Compound; System; Theory; Remark; Relative energy with respect to AbBcBbA BaAcAaB stacking [meV per unit cell]
an antiparallel bilayer of MoGe2N4 midway between AbBcBbA BaAcAaB and AbBcBbA CbBaBbC stacking; sites lettered from the bottom, anions in capitals; HSE06-D3(BJ) on r2SCAN+rVV10 geometries; "not checked against measurements; sensitive to the layer spacing, which this method didn't relax"; 54.22
a bilayer of WSiGeN4 (N-Si-N-W-N-Ge-N from the bottom) in AbBcBbA AcCbCcA stacking; sites lettered from the bottom, anions in capitals; HSE06-D3(BJ) on r2SCAN+rVV10 geometries; "not checked against measurements; sensitive to the layer spacing, which this method didn't relax"; 126.80